Computed values

GaAlN2 (Cm), uniaxial [100] strain of +2.25% by r²SCAN+D4 => computed minimum direct band gap 3.338 eV
Hf2SnTiO8 (Cmm2) by GGA-PBEsol => computed minimum direct band gap 2.347 eV
LuZnPO (R-3m) by r²SCAN+D3(BJ)-ATM => computed minimum direct band gap 1.393 eV
ZnSc2ZrN4 (I-4) by evGW@r²SCAN => computed minimum direct band gap 4.128 eV
B4P3Sb (Amm2) by GFN1-xTB (tight binding) => computed minimum direct band gap 1.162 eV
LuAlTa2O8 (P2/m) by HSE => computed minimum direct band gap 3.909 eV
ZnGa4P4S (R3m) by DD-PBE0 => computed minimum direct band gap 2.230 eV
vanadium(V) fluoride (P4/n), under an applied pressure of 6 GPa by evGW@r²SCAN => computed minimum direct band gap 9.085 eV
LaYO4 (P1), (010) plane strained biaxially by +1.5% by HSE => computed minimum direct band gap 4.771 eV, energy relative to the unstrained structure 3.634 meV per atom, average in-plane stress (σxx + σyy)/2 (tensile > 0) 2.680 GPa
antifluorite magnesium methanide, (001) plane strained biaxially by +3% by vdW-DF-cx => computed minimum direct band gap 0.843 eV
Mg2Hg2Se3Te (P3m1), ε_biax = +2% in the (0001) plane, all other strains zero by HSEsol => computed minimum direct band gap 0.729 eV, energy relative to the unstrained structure 7.937 meV per atom, average in-plane stress (σxx + σyy)/2 (tensile > 0) 2.122 GPa
Sr2YSbO6 (C2/m), fixed Sr2ScSbO6 cell by evGW0@r²SCAN => computed minimum direct band gap 7.396 eV